Calculated properties

When the (Y_Al + Y_Al) complex in corundum (aluminum oxide) (charge -1, spin 1/2, about C1 symmetry, nucleus: O with 3 Al at 1.79 to 1.97 Å and 1 Y at 2.11 Å, 3.25 Å from the atom with the most spin) is calculated with PBEsol on HSE06 geometries, the Fermi contact hyperfine coupling a_iso of ¹⁷O is -66.8 MHz, the ¹⁷O dipolar hyperfine coupling T (A∥ = a_iso + 2T) is -6.67 MHz and the integrated spin magnetization in the atom's Voronoi volume is 0.094 electrons.
We ran r2SCAN on HSE06 geometries on Al on Ti's site next to F on O's site in tetragonal SrTiO3 in I4/mcm (charge +1, spin 1/2, on the O site with 4 Sr and 2 Ti at a mean 2.49 Å, about C1 symmetry, nucleus: O with 2 Ti at 1.93 to 1.99 Å and 2 Sr at 2.65 to 2.66 Å, 2.83 Å from the atom with the most spin) (remark: some of the distortion may be the host's own) and found that its oxygen-17 quadrupole coupling constant (QCC) is -1.10 MHz and its integrated spin magnetization in the atom's Voronoi volume is 0.040 electrons.
We ran HSE06 on Ca on Ga's site in Ga3AlP4 in P-43m (an ordered alloy) (remark: not checked against measurements) and found that its zero-phonon line for electron capture in charge state 0 is 2.02 eV, its relaxation energy E_rel (electron capture, initial charge 0) is 0.23 eV, its mean phonon energy of the q → q − 1 electron-capture transition with q = 0 is 30 meV, its Huang–Rhys factor (lower bound) for electron capture in the 0 charge state is 7.9, its classical energy barrier to non-radiative electron capture by the defect in charge state 0 is 3.38 eV and its photoluminescence peak energy for radiative recombination of a conduction-band electron with the defect in charge state 0 is 1.78 eV.
When a surface O atom (bonded to H and Si, and to Ru of the adsorbate; 0.1 Å above the adsorbate-free surface's top heavy atom) beside the adsorbed product of the step O-Ru(EtCp)* + H2O + H2O → O-Ru(OH)* + EtCpH + H2O (earlier: Ru(EtCp)(dmpd) binds at O-H and loses dmpd as Hdmpd; dmpd = 2,4-dimethylpentadienyl) on (101) surface of α-cristobalite SiO2 with a single-silanol density of 4.9 nm⁻² (surface concentration Γ = 0.61 nm⁻²) is calculated with PBEsol ΔSCF on r2SCAN+rVV10 geometries (remark: its lab check passed, but had no case like this; the product may have lower forms), the O 1s core ionization energy (relative to the vacuum level of the surface with no adsorbate, calibrated using one experimental peak) is 539.14 eV and the O 1s core-level shift with respect to the substrate line is 1.20 eV.
When an O atom (of a hydroxyl; neighbours Zn at 1.91 Å (which has 4 O), Zn at 1.99 Å (3 O); H at 0.969 Å; 0.97 Å from the defect) at interstitial H (charge -1; as a hydroxyl; nearest metals Zn at 2.5 Å, Zn at 2.6 Å, Zn at 3.0 Å, Ga at 3.0 Å and Zn at 3.2 Å) in a-GaZnO (Ga:Zn = 1:1) is calculated with HSE06 ΔSCF on r2SCAN geometries (remark: a learned potential made the glass; metals trap two of the electrons; without the cell's charged background, about 0.2 eV higher per unit of positive charge), the O 1s chemical shift in binding energy, referenced to the average of all O sites in the defect-free film is 1.04 eV.
We ran optB88-vdW//rev-vdW-DF2 on CN adlayer on the Al/Ru-terminated RuAl(110) surface (periodic surface cell of 1.01 square nanometres) (remark: not checked against measurements; at best metastable in rev-vdW-DF2; a forced packing, past saturation) and found that its ΔEf per adsorbate at θ = 13.8 nm⁻² (ref. CH4(g), NH3(g), H2(g)) is 3.23 eV.
When HF2⁻ attack on a Si(OH)3-OSi(OSiH3)3 cluster representing SiO2 with Si–O bond rupture in aqueous medium (microsolvated by 3 extra waters, 1 mol/L etchant, associative route) is calculated with ωB97M-V/SMD//B3LYP-D4 (remark: this method missed its lab check), the Gibbs free energy of the reactant complex relative to the separated reactants at 25 °C is 8.4 kJ mol⁻¹, the ΔG‡(TS1) vs. separated reactants (Si–F formation + H transfer, 25 °C) is 47.8 kJ mol⁻¹, the ΔG(INT1, adduct) at 25 °C relative to separated reactants is 24.0 kJ mol⁻¹, the Gibbs free energy change from the separated reactants to the second intermediate, an adduct, at 25 °C is 29.1 kJ mol⁻¹, the relative Gibbs energy of TS3 (Si-O scission, 25 °C, separated reactants = 0) is 34.4 kJ mol⁻¹ and the ΔGPC relative to isolated reactants (T = 25 °C) is 5.4 kJ mol⁻¹.
When the Si–N bond-breaking reaction between OH⁻ and a cluster mimicking silicon nitride (Si(NH2)2F-NHSiH3) under aqueous conditions (microsolvated by 6 extra waters, 1 mol/L etchant, associative route) is calculated with ωB97M-V/C-PCM//B3LYP-D4 (remark: this method missed its lab check), the Gibbs free energy of the reactant complex relative to the separated reactants at 25 °C is 29.1 kJ mol⁻¹, the ΔG‡(TS1) vs. separated reactants (Si–O formation + H transfer, 25 °C) is 47.1 kJ mol⁻¹, the ΔG(INT1, adduct) at 25 °C relative to separated reactants is -11.2 kJ mol⁻¹, the relative free energy of the second transition structure (H transfer) at 25 °C, with the sum of the isolated reactants set to zero is 29.3 kJ mol⁻¹, the Gibbs free energy change from the separated reactants to the second intermediate, an adduct, at 25 °C is 30.6 kJ mol⁻¹ and the ΔGPC relative to isolated reactants (T = 25 °C) is -36.8 kJ mol⁻¹.